First-principles data

titanium orthosilicate [No. 216] was studied in DFT (PBEsol), where its lattice constant a equals 7.908 angstrom.
CuO [F-43m] was studied in r2SCAN meta-GGA, where its lattice constant a equals 4.470 angstrom.
Within r2SCAN meta-GGA, WC-type molybdenum mononitride is found to have a lattice constant a of 2.862 angstrom, a length of lattice vector c of 2.841 angstrom, a theoretical density of 9.063 g/cc, a mean nearest-neighbor separation of 2.179 angstrom and a shortest interatomic distance of 2.179 angstrom. In experiments on it, a = 2.86, c = 2.8 Å (Bh (WC type)). In experiments on MoN (hexagonal), the density is 9.18 g/cm³ (theoretical (full) density).
PdIrSi$_2$ [No. 31] was studied in DFT (PBEsol), where its lattice constant a equals 3.498 angstrom, its unit-cell parameter b equals 5.424 angstrom and its length of lattice vector c equals 6.035 angstrom.
Within DFT (PBEsol), P substituting for N in WMoN2 [P63/mmc] (1 in 16) is found to have a lattice constant a of 2.868 angstrom, a length of lattice vector c of 11.46 angstrom, a doped-site bond distance d$_{avg}$, averaged over the 6 nearest neighbours of 2.299 angstrom and an atomic volume change ΔΩ/Ω$_0$ of 2.940 %.
gallium selenide [No. 194] was studied in DFT (PBE), where its lattice constant a equals 3.827 angstrom, its length of lattice vector c equals 6.756 angstrom, its theoretical density equals 5.763 g/cc, its mean nearest-neighbor separation equals 2.781 angstrom and its shortest interatomic distance equals 2.781 angstrom. Experiment gives GaSe (hexagonal (lamellar)) a density of 5.01 g/cm³.
Within DFT (PBEsol), cinnabar-type mercury selenide [No. 152] is found to have a lattice constant a of 4.262 angstrom and a length of lattice vector c of 9.690 angstrom.
ZnCd$_2$S$_3$ [No. 44] was studied in r2SCAN meta-GGA, where its lattice constant a equals 4.013 angstrom, its unit-cell parameter b equals 12.12 angstrom and its length of lattice vector c equals 5.745 angstrom.
Cd$_4$MgSTe$_4$ [No. 8] was studied in r2SCAN meta-GGA, where its lattice constant a equals 15.01 angstrom, its unit-cell parameter b equals 4.534 angstrom, its length of lattice vector c equals 11.08 angstrom, its theoretical density equals 5.158 g/cc, its mean nearest-neighbor separation equals 2.708 angstrom and its angle between the a and c axes of the conventional cell equals 119.8 deg.
Within DFT (PBE), Co [Fm-3m] is found to have a lattice constant a of 3.523 angstrom, a theoretical density of 8.949 g/cc, a mean nearest-neighbor separation of 2.491 angstrom and a shortest interatomic distance of 2.491 angstrom. In experiments on it, a = 3.544 Å (αCo (fcc)) and the density is 8.8 g/cm³ (fcc, 298 K).
Ga$_3$AsSb$_2$ [No. 8] was studied in DFT (PBEsol), where its lattice constant a equals 7.302 angstrom, its unit-cell parameter b equals 12.66 angstrom and its length of lattice vector c equals 4.214 angstrom.
Within r2SCAN meta-GGA, Bi substituting for Ta in TaWCN [Pmm2] (12.5% Bi) is found to have a lattice constant a of 2.886 angstrom, a unit-cell parameter b of 2.961 angstrom, a length of lattice vector c of 5.108 angstrom, a doped-site bond distance d$_{avg}$, averaged over the 6 nearest neighbours of 2.407 angstrom and an atomic volume change ΔΩ/Ω$_0$ of 2.349 %.